formula, symmetry, case, functional, remark, result
cubic Rb2NaBiAt6, Fm-3m, -, r²SCAN+rVV10, -, formation energy -0.93 eV per atom
ZrTa2N, P4/nmm, "(101) surface, ending in Zr over Ta", r²SCAN, -, tensile surface stress averaged over directions 3.2 N/m
rhombohedral MgGeTe2, R-3m, Al dopant on a Mg site, r²SCAN+rVV10 with HSE06 band edges, further charges may be stable, transition level above valence band (+1/-1) 0.39 eV; transition level below conduction band (+1/-1) 0.24 eV
Mg3SeS2, Immm, "S on Se's site, in the growth that favours it most", r²SCAN with HSE06 band edges, -, formation energy with Fermi level at valence band top (charge +1) -0.12 eV; formation energy with Fermi level at valence band top (charge 0) -0.02 eV
(010) orthorhombic gadolinium titanate surface, Cmc2_1, "O-terminated, with Gd beneath, from the bulk band edges", r²SCAN, -, ionization potential 6.82 eV
(010) orthorhombic BaCaCuF6 surface, Imma, "terminated by a half-occupied layer of F, with Cu beneath, from the bulk band edges", HSE, -, ionization potential 7.91 eV
ternary skutterudite Rh2Ge3Se3, R-3, "P on Se's site, site 18f at 0.02 0.19 0.33", HSE, -, transition level above valence band (0/-1) 0.00 eV; transition level below conduction band (0/-1) 0.97 eV
monoclinic Ba3Ca2Si2N6, C2/c, "C dopant on a N site, 8f position, fractional coordinates 0.21, 0.09, 0.45, synthesis conditions most favouring the defect", r²SCAN with HSE06 band edges, -, formation energy with Fermi level in mid gap 1.87 eV